First-principles data

compound	space group	case	functional	remark	result
MoP	P-6m2	Zn substitutional on Mo, Δμi ≤ 0 and vacancy E_f ≥ 0 as the only bounds on the rich limits, no limits from other compounds	PBEsol on r2SCAN geometries	not checked against measurements	solution energy (Mo-rich, Zn from bulk Zn) 2.93 eV; solution energy (P-rich, Zn from bulk Zn) 1.40 eV
IrSi	Pnma	Na on Ir's site, rich limits set by the pure elements or spontaneous vacancies, ignoring other compounds	PBEsol on r2SCAN geometries	not checked against measurements	solution energy (Ir-rich, Na from bulk Na) 2.45 eV; solution energy (Si-rich, Na from bulk Na) 1.00 eV
Ni2Si	Pnma	Li on Ni's site, the lowest of the inequivalent sites	PBEsol on r2SCAN geometries	not checked against measurements	solution energy (against bulk Li and bulk Ni) 0.45 eV
OsAl	Pm-3m	Ag substitutional on Os	RPBE on r2SCAN geometries	not checked against measurements	solution energy (against bulk Ag and bulk Os) 0.56 eV
TiTaN2	I41/amd	Re on Ta's site, an ordered alloy	RPBE on r2SCAN geometries	not checked against measurements	solution energy (against bulk Re and bulk Ta) 3.23 eV
excess Rh atom in non-crystalline MgAl2O4	-	charge 0 e, most stable site in each amorphous cell, cell-averaged	DD-PBE0 on r2SCAN geometries	not checked against measurements; a learned potential made the glass	solution energy (against a free Rh atom) -1.15 eV
NbSi2	P6222	Re substitutional on Nb, Δμi ≤ 0 and vacancy E_f ≥ 0 as the only bounds on the rich limits, no limits from other compounds	RPBE on r2SCAN geometries	not checked against measurements	solution energy (Nb-rich, Re from bulk Re) 0.90 eV; solution energy (Si-rich, Re from bulk Re) -0.68 eV
excess Co atom in non-crystalline MgSiO3	-	charge q = +2, EF − E_VBM = Eg/2, mean of the per-cell minimum-energy sites	HSE06 on r2SCAN geometries	not checked against measurements; a learned potential made the glass; the glass settled further in some cells	solution energy (against a free Co atom) -3.19 eV
Ti3SiC2	P63/mmc	Mg interstitial	r²SCAN	not checked against measurements; a lower, disordered structure isn't counted; it pushes an atom of Si off its site	solution energy (against bulk Mg) 2.44 eV
excess Hf atom in non-crystalline Zr41Si11N48	-	relaxed from the largest voids, site-averaged	RPBE on r2SCAN geometries	not checked against measurements; a learned potential made the glass; an estimate, as the glass settled further at some sites	solution energy (against bulk Hf) -0.58 eV
amorphous As2Se3 network	-	one CO molecule, most favorable site in one cell, center to nearest glass atom 2.67 Å before insertion, shortest contact after insertion 3.16 Å for C–Se	rev-vdW-DF2 on r2SCAN+rVV10 geometries	not checked against measurements; a learned potential made the glass	solution energy (from the free gas, negative if bound) -0.09 eV
Ta2C	P-3m1	B interstitial, lowest-energy site, α-rhombohedral B reference	RPBE on rescaled r2SCAN geometries	not checked against measurements	solution energy (without zero-point energy) 0.11 eV